First-principles data

| compound | system | functional | remark | conduction valley energy at k = 0.21·Z (from Γ) relative to the CBM in the undoped host [eV] | energy of the conduction valley at R relative to the band edge in the undoped host [eV] |
|---|---|---|---|---|---|
| P-4m2 InAlP2 doped with 1.4×10²¹ cm⁻³ C (12.5% of the In sites) | ordered alloy, periodic neutral dopants, undoped r2SCAN lattice parameters, site sym. m, w/o SOC | HSE06 on r2SCAN geometries | not checked against measurements; another form is close in energy, and other methods may prefer it | 0.136 | 0.327 |